First-principles data

According to RPBE, L12 VRh$_3$ (remark: not checked against measurements) has an electron-phonon coupling parameter of 0.301, an electron–phonon transport coupling parameter of 0.307 and an ω$_{ln}$ (log-averaged phonon frequency) of 19.6 meV.
According to r2SCAN meta-GGA, Heusler Cu2ZrAl (Fm-3m) (remark: not checked against measurements) has an electron-phonon coupling parameter of 0.383, an electron–phonon transport coupling parameter of 0.453 and an ω$_{ln}$ (log-averaged phonon frequency) of 12.3 meV.
At the r2SCAN with spin–orbit coupling level, ZrNi$_2$Al$_5$ (I4/mmm) (remark: not checked against measurements) shows an electron-phonon coupling parameter of 0.206, an a-axis transport EPC constant of 0.240, a transport electron-phonon coupling constant λ$_{tr}$ along c of 0.197 and an ω$_{ln}$ (log-averaged phonon frequency) of 23.3 meV.
According to DFT (PBEsol), MgAu$_2$Ga (P6$_3$/mmc) (remark: not checked against measurements) has an electron-phonon coupling parameter of 0.296, an a-axis transport EPC constant of 0.298, a transport electron-phonon coupling constant λ$_{tr}$ along c of 0.295 and an ω$_{ln}$ (log-averaged phonon frequency) of 10.3 meV.
According to RPBE, alpha-Rh$_2$As (remark: not checked against measurements) has an electron-phonon coupling parameter of 0.162, an electron–phonon transport coupling parameter of 0.160 and an ω$_{ln}$ (log-averaged phonon frequency) of 15.9 meV.
According to r2SCAN with spin–orbit coupling, Zr3Al (Pm-3m) (remark: not checked against measurements) has an electron-phonon coupling parameter of 0.449, an electron–phonon transport coupling parameter of 0.445 and an ω$_{ln}$ (log-averaged phonon frequency) of 16.6 meV.
At the RPBE level, ZrCo2Si2 (I4/mmm) (remark: not checked against measurements) shows an electron-phonon coupling parameter of 0.211, an a-axis transport EPC constant of 0.236, a transport electron-phonon coupling constant λ$_{tr}$ along c of 0.220 and an ω$_{ln}$ (log-averaged phonon frequency) of 23.4 meV.
At the RPBE level, delta-Ni$_2$Al$_3$ (remark: not checked against measurements) shows an electron-phonon coupling parameter of 0.144, an a-axis transport EPC constant of 0.153, a transport electron-phonon coupling constant λ$_{tr}$ along c of 0.137 and an ω$_{ln}$ (log-averaged phonon frequency) of 25.8 meV.